{"formula": "Cs4MgIn2As4", "sg": "Pccm", "xc": "r2SCAN", "cell volume per atom [Å³ per atom]": 37.7}
{"formula": "In5Te6", "sg": "C2/m, #12", "case": "(130) face", "xc": "r²SCAN+rVV10", "surface energy per unit area [J m⁻²]": 0.45}